Simulation summary

transition-state theory on r²SCAN+rVV10 predicts that a single Co adatom on Ta(110) under 3% of biaxial tension (remark: not checked against measurements; functionals disagree on its spin) has a Γ_hop per path in the easiest direction at 25 °C of 1800 s⁻¹, a Γ_hop per path in the easiest direction at 100 °C of 130000 s⁻¹, a Γ_hop per path in the easiest direction at 250 °C of 1.7e+07 s⁻¹ and a Γ_hop per path in the easiest direction at 400 °C of 2.5e+08 s⁻¹.
transition-state theory on RPBE with PBEsol's prefactor predicts that a single F adatom on V(110) (remark: the same calculation in r2SCAN+rVV10 missed its lab check on barriers; the program warned about an electronic state; the slab's magnetism may be an artefact) has a Γ_hop per path in the easiest direction at 25 °C of 2.1e+10 s⁻¹, a Γ_hop per path in the easiest direction at 100 °C of 6.1e+10 s⁻¹ and a Γ_hop per path in the easiest direction at 250 °C of 2.1e+11 s⁻¹.
transition-state theory on PBEsol with r²SCAN+rVV10's prefactor predicts that a single antimony atom on the (100) face of rhodium (remark: the same calculation in r2SCAN+rVV10 missed its lab check on barriers) has a Γ_hop per path in the easiest direction at 25 °C of 3e-06 s⁻¹, a Γ_hop per path in the easiest direction at 100 °C of 0.012 s⁻¹, a Γ_hop per path in the easiest direction at 250 °C of 160 s⁻¹ and a Γ_hop per path in the easiest direction at 400 °C of 30000 s⁻¹.
transition-state theory on r²SCAN+rVV10 predicts that Bi on C(111) diamond fully capped with H (one per top C atom), single-adatom limit (remark: this method missed its lab check on barriers; a barrier under about 0.01 eV isn't resolved; the prefactor is assumed, and may be tenfold off; only a scale, as the barrier is under 3 kT) has a Γ_hop per path in the easiest direction at 25 °C of 6.2e+12 s⁻¹, a Γ_hop per path in the easiest direction at 100 °C of 7.8e+12 s⁻¹, a Γ_hop per path in the easiest direction at 250 °C of 1.1e+13 s⁻¹ and a Γ_hop per path in the easiest direction at 400 °C of 1.4e+13 s⁻¹.
transition-state theory on PBEsol with r²SCAN+rVV10's prefactor predicts that a single F adatom on monolayer MoTe2 (remark: the same calculation in r2SCAN+rVV10 missed its lab check on barriers) has a Γ_hop per path in the easiest direction at 25 °C of 3.1e+10 s⁻¹, a Γ_hop per path in the easiest direction at 100 °C of 9.4e+10 s⁻¹ and a Γ_hop per path in the easiest direction at 250 °C of 3.3e+11 s⁻¹.
transition-state theory on RPBE with r²SCAN+rVV10's prefactor gives a single Ga atom adsorbed on clean TiN(100) (remark: the same calculation in r2SCAN+rVV10 missed its lab check on barriers; the program warned about an electronic state) a Γ_hop per path in the easiest direction at 25 °C of 4.6e+07 s⁻¹, a Γ_hop per path in the easiest direction at 100 °C of 3.8e+08 s⁻¹, a Γ_hop per path in the easiest direction at 250 °C of 4.3e+09 s⁻¹ and a Γ_hop per path in the easiest direction at 400 °C of 1.6e+10 s⁻¹.
transition-state theory on r²SCAN+rVV10 gives a single cobalt atom on the (100) face of silver (remark: this method missed its lab check on barriers) a Γ_hop per path in the easiest direction at 25 °C of 8.2 s⁻¹, a Γ_hop per path in the easiest direction at 100 °C of 1800 s⁻¹, a Γ_hop per path in the easiest direction at 250 °C of 830000 s⁻¹ and a Γ_hop per path in the easiest direction at 400 °C of 2.5e+07 s⁻¹.
transition-state theory on r²SCAN+rVV10 predicts that a single Au atom adsorbed on Cu(110) at a biaxial strain of −1.5% (remark: not checked against measurements) has a Γ_hop per path in the easiest direction at 25 °C of 120000 s⁻¹, a Γ_hop per path in the easiest direction at 100 °C of 3.3e+06 s⁻¹, a Γ_hop per path in the easiest direction at 250 °C of 1.4e+08 s⁻¹ and a Γ_hop per path in the easiest direction at 400 °C of 1.1e+09 s⁻¹.
transition-state theory on PBEsol with r²SCAN+rVV10's prefactor predicts that a single aluminum atom on the (100) face of gold (remark: the same calculation in r2SCAN+rVV10 missed its lab check on barriers) has a Γ_hop per path in the easiest direction at 25 °C of 0.0031 s⁻¹, a Γ_hop per path in the easiest direction at 100 °C of 3.7 s⁻¹, a Γ_hop per path in the easiest direction at 250 °C of 12000 s⁻¹ and a Γ_hop per path in the easiest direction at 400 °C of 1.1e+06 s⁻¹.
transition-state theory on PBEsol with r²SCAN+rVV10's prefactor predicts that a single tin atom on the (211) face of molybdenum (remark: the same calculation in r2SCAN+rVV10 missed its lab check on barriers) has a Γ_hop per path in the easiest direction at 25 °C of 740000 s⁻¹, a Γ_hop per path in the easiest direction at 100 °C of 1.4e+07 s⁻¹, a Γ_hop per path in the easiest direction at 250 °C of 4.2e+08 s⁻¹ and a Γ_hop per path in the easiest direction at 400 °C of 2.7e+09 s⁻¹.
transition-state theory on r²SCAN+rVV10 with PBEsol's prefactor gives a single magnesium atom on the (0001) face of hafnium (remark: this method missed its lab check on barriers; the slab's magnetism may be an artefact; only a scale, as the barrier is under 3 kT) a Γ_hop per path in the easiest direction at 400 °C of 2.1e+11 s⁻¹.
transition-state theory on r²SCAN+rVV10 gives a single palladium atom on the (0001) face of magnesium (remark: this method missed its lab check on barriers; only a scale, as the barrier is under 3 kT) a Γ_hop per path in the easiest direction at 100 °C of 1.5e+11 s⁻¹, a Γ_hop per path in the easiest direction at 250 °C of 3.1e+11 s⁻¹ and a Γ_hop per path in the easiest direction at 400 °C of 4.6e+11 s⁻¹.
transition-state theory on PBEsol with r²SCAN+rVV10's prefactor predicts that a single Co adatom on one layer of pseudomorphic Au on Ru(0001) (remark: not checked against measurements; the added element's arrangement is assumed; only a scale, as the barrier is under 3 kT) has a Γ_hop per path in the easiest direction at 250 °C of 2.8e+11 s⁻¹ and a Γ_hop per path in the easiest direction at 400 °C of 4.5e+11 s⁻¹.
transition-state theory on RPBE with r²SCAN+rVV10's prefactor gives a single Mn adatom on bare CoSi2(111), ending in a Si-Co-Si trilayer (remark: the same calculation in r2SCAN+rVV10 missed its lab check on barriers) a Γ_hop per path in the easiest direction at 25 °C of 2.5e-08 s⁻¹, a Γ_hop per path in the easiest direction at 100 °C of 0.00033 s⁻¹, a Γ_hop per path in the easiest direction at 250 °C of 16 s⁻¹ and a Γ_hop per path in the easiest direction at 400 °C of 6600 s⁻¹.
transition-state theory on HSE06//r²SCAN+rVV10 with r²SCAN+rVV10's prefactor gives a single Ag adatom on monolayer WSe2 under 1.5% of biaxial tension (remark: the same calculation in r2SCAN+rVV10 missed its lab check on barriers; only a scale, as the barrier is under 3 kT) a Γ_hop per path in the easiest direction at 25 °C of 1.6e+11 s⁻¹, a Γ_hop per path in the easiest direction at 100 °C of 2.2e+11 s⁻¹, a Γ_hop per path in the easiest direction at 250 °C of 3.3e+11 s⁻¹ and a Γ_hop per path in the easiest direction at 400 °C of 4.1e+11 s⁻¹.
transition-state theory on r²SCAN+rVV10 gives a single gallium atom on the (111) face of platinum (remark: this method missed its lab check on barriers; the program warned about an electronic state) a Γ_hop per path in the easiest direction at 25 °C of 2e+09 s⁻¹, a Γ_hop per path in the easiest direction at 100 °C of 8.3e+09 s⁻¹, a Γ_hop per path in the easiest direction at 250 °C of 4.3e+10 s⁻¹ and a Γ_hop per path in the easiest direction at 400 °C of 1.1e+11 s⁻¹.
transition-state theory on RPBE with r²SCAN+rVV10's prefactor predicts that a single N adatom on Ir(100) (remark: the same calculation in r2SCAN+rVV10 missed its lab check on barriers) has a Γ_hop per path in the easiest direction at 25 °C of 2.8e+09 s⁻¹, a Γ_hop per path in the easiest direction at 100 °C of 1.2e+10 s⁻¹ and a Γ_hop per path in the easiest direction at 250 °C of 5.8e+10 s⁻¹.
transition-state theory on HSE06//r²SCAN+rVV10 with r²SCAN+rVV10's prefactor gives a single Cl adatom on bare GaAs(110) (remark: the same calculation in r2SCAN+rVV10 missed its lab check on barriers; the program warned about an electronic state) a Γ_hop per path in the easiest direction at 25 °C of 1400 s⁻¹, a Γ_hop per path in the easiest direction at 100 °C of 100000 s⁻¹, a Γ_hop per path in the easiest direction at 250 °C of 1.4e+07 s⁻¹ and a Γ_hop per path in the easiest direction at 400 °C of 2.2e+08 s⁻¹.
transition-state theory on PBEsol with r²SCAN+rVV10's prefactor predicts that a single O adatom on Zn(0001) (remark: the same calculation in r2SCAN+rVV10 missed its lab check on barriers) has a Γ_hop per path in the easiest direction at 25 °C of 160 s⁻¹, a Γ_hop per path in the easiest direction at 100 °C of 24000 s⁻¹, a Γ_hop per path in the easiest direction at 250 °C of 7.3e+06 s⁻¹ and a Γ_hop per path in the easiest direction at 400 °C of 1.7e+08 s⁻¹.
transition-state theory on rev-vdW-DF2 with r²SCAN+rVV10's prefactor predicts that a single Au atom adsorbed on clean ZrN(100) (remark: the same calculation in r2SCAN+rVV10 missed its lab check on barriers; the program warned about an electronic state; only a scale, as the barrier is under 3 kT) has a Γ_hop per path in the easiest direction at 25 °C of 9.5e+10 s⁻¹, a Γ_hop per path in the easiest direction at 100 °C of 1.6e+11 s⁻¹, a Γ_hop per path in the easiest direction at 250 °C of 3e+11 s⁻¹ and a Γ_hop per path in the easiest direction at 400 °C of 4.1e+11 s⁻¹.
transition-state theory on r²SCAN+rVV10 predicts that Mo on 1L 1T-HfSe2 (one adsorbed atom) (remark: this method missed its lab check on barriers; assumes that the spin changes freely along the path) has a Γ_hop per path in the easiest direction at 25 °C of 1.3e-07 s⁻¹, a Γ_hop per path in the easiest direction at 100 °C of 0.0011 s⁻¹, a Γ_hop per path in the easiest direction at 250 °C of 36 s⁻¹ and a Γ_hop per path in the easiest direction at 400 °C of 11000 s⁻¹.
transition-state theory on PBEsol predicts that Ir on 1L 1T-HfS2 (one adsorbed atom) (remark: the same calculation in r2SCAN+rVV10 missed its lab check on barriers; the prefactor is assumed, and may be tenfold off) has a Γ_hop per path in the easiest direction at 25 °C of 270 s⁻¹, a Γ_hop per path in the easiest direction at 100 °C of 41000 s⁻¹, a Γ_hop per path in the easiest direction at 250 °C of 1.4e+07 s⁻¹ and a Γ_hop per path in the easiest direction at 400 °C of 3.6e+08 s⁻¹.
transition-state theory on PBEsol with r²SCAN+rVV10's prefactor predicts that a single magnesium atom on the (110) face of niobium (remark: the same calculation in r2SCAN+rVV10 missed its lab check on barriers) has a Γ_hop per path in the easiest direction at 25 °C of 4e+10 s⁻¹.
transition-state theory on PBEsol with r²SCAN+rVV10's prefactor predicts that a single Al adatom on the Al_0.75Ti_0.25 surface alloy on Al(111) (alloyed in the top layer only) (remark: not checked against measurements; the added element's arrangement is assumed; only a scale, as the barrier is under 3 kT) has a Γ_hop per path in the easiest direction at 25 °C of 6.2e+11 s⁻¹, a Γ_hop per path in the easiest direction at 100 °C of 8.5e+11 s⁻¹, a Γ_hop per path in the easiest direction at 250 °C of 1.2e+12 s⁻¹ and a Γ_hop per path in the easiest direction at 400 °C of 1.5e+12 s⁻¹.